DFT results

| Crystal | Symmetry | Theory | Configurational energy relative to the ordered Amm2 structure containing 100% unlike pairs [meV/atom] |
|---|---|---|---|
| SrPbBiTaO$_6$ | Cm | GGA-PBEsol | -38.03 |